DFT results

Calculations on a surface Zr atom (bonded to 6 O, and to O of the adsorbate; 1.4 Å below the adsorbate-free surface's top heavy atom; one of 3 alike) beside intact adsorbed W(CO)6 on clean (-111)-oriented monoclinic ZrO2 surface (adsorbed at an areal density of 0.75/nm²) with r2SCAN ΔSCF on r2SCAN+rVV10 geometries (remark: its lab check passed, but had no case like this; less sure, as electrons probably drifted into a level that the hole pulls down; less sure for a transition metal in a compound) yield a core-level Zr 3d5/2 binding-energy shift (relative to the substrate's own line) of 0.01 eV and a final-state (screening) part of the Zr 3d5/2 shift (relative to the substrate's own line) of -0.02 eV.